DFT results

Calculations on BaAl3 in P63/mmc with DFT-r2SCAN yield an interband ε2 (0.5 eV) of 60, an interband ε2 (0.75 eV) of 20, an interband ε2 (1 eV) of 11, an interband ε2 (1.25 eV) of 12, an interband ε2 (1.5 eV) of 15 and an interband ε2 (2 eV) of 17.
Calculations on C2H10N2O6P2Zn2 in P21/c with r²SCAN+rVV10 yield a theoretical band gap of 5.78 eV.
Calculations on intermetallic CoRh2Ga3 in P4/mmm with DFT-r2SCAN (remark: metallic, and in good metals electrons carry most of the heat) yield a bulk over shear modulus of 2.32, a longitudinal sound speed of 5.53 km/s, a transverse sound speed of 2.89 km/s, a mean sound speed of 3.24 km/s, a Debye temperature of 410 K and a minimum lattice thermal conductivity of 1.1 W/(m K).
With r²SCAN+rVV10, we obtain for cesium cerium manganese sulfide (Cs3Ce3MnS8) in R-3m a field gradient Vzz (Cs) of -15.2 ×10²¹ V/m², a field gradient's asymmetry (Cs) of 0.48, a quadrupole coupling size (Cs) of 1.26 MHz, a highest NQR line (Cs) of 0.263 MHz, a field gradient Vzz (Mn) of 1.35 ×10²¹ V/m² and a field gradient's asymmetry (Mn) of 0.00.
With DFT-r2SCAN, we obtain for palladium silver antimonide (Pd14AgSb) in P4/mmm a mean Bader basin volume (Pd) of 15.3 Å³, a mean Bader basin volume (Ag) of 14.8 Å³ and a mean Bader basin volume (Sb) of 16.2 Å³.
With r²SCAN+rVV10, we obtain for niobium palladium selenide (NbPd3Se4) in P-43m a field gradient Vzz (Nb) of 0.00 ×10²¹ V/m², a field gradient Vzz (Se) of -17.5 ×10²¹ V/m² and a field gradient's asymmetry (Se) of 0.00.
With DFT-r2SCAN, we obtain for scandium manganese nickel phosphide (ScMnNiP2) in I-4m2 (remark: metallic, and in good metals electrons carry most of the heat) a bulk over shear modulus of 2.14, a longitudinal sound speed of 6.34 km/s, a transverse sound speed of 3.40 km/s, a mean sound speed of 3.80 km/s, a Debye temperature of 475 K and a minimum lattice thermal conductivity of 1.3 W/(m K).
Calculations on PbY5Te4 in I4/m with r²SCAN+rVV10 yield a mean Bader basin volume (Pb) of 43.1 Å³, a mean Bader basin volume (Y) of 17.3 Å³ and a mean Bader basin volume (Te) of 41.0 Å³.
With DFT-r2SCAN, we obtain for intermetallic Sc4RuAl in C2/c a wavelength (dip in reflectance) of 460 nm and a reflectance (dip in reflectance) of 43 %.
Calculations on strontium calcium niobium oxide (Sr2CaNbO6) in P21/c with DFT-r2SCAN yield a volume of 14.3 Å³/atom.
Calculations on Na3Cd2SbS6 in C2/m with r²SCAN + SOC yield a r2SCAN gap with the coupling of 1.10 eV.
With r²SCAN+U, we obtain for nickel rhodium oxide (Ni2Rh3O8) in C2/m a volume of 10.9 Å³/atom.
With DFT-r2SCAN, we obtain for Ta2Nb4C3S3 in C2/c a field gradient Vzz (Ta) of 8.54 ×10²¹ V/m², a field gradient's asymmetry (Ta) of 0.06, a quadrupole coupling size (Ta) of 655 MHz and a highest NQR line (Ta) of 140 MHz.
With DFT-r2SCAN, we obtain for Ca3Pd9GeB2 in P-3m1 a plasma frequency of 3.16 eV, a rms Fermi velocity of 4.33 ×10⁵ m/s, a resistivity times mean free path of 23.0 ×10⁻¹⁶ Ω m², a lowest plasma frequency of 3.04 eV, a highest plasma frequency of 3.39 eV and a resistivity times mean free path along best axis of 19.3 ×10⁻¹⁶ Ω m².
Calculations on TlCu(SO4)2 in P-3 with r²SCAN+U yield a magnetic moment of 0.17 μB/atom.
With r²SCAN shifted to the HSE06 gap, we obtain for FrTa(PO4)2 in C2/m an onset of direct absorption at 1 per μm of 5.28 eV, a theoretical onset above band gap of 0.21 eV, an onset of direct absorption at 10 per μm of 5.47 eV, a direct absorption at 589 nm of 0.00 per μm and an efficiency of an ideal solar cell 0.5 μm thick by direct absorption of 0.0 %.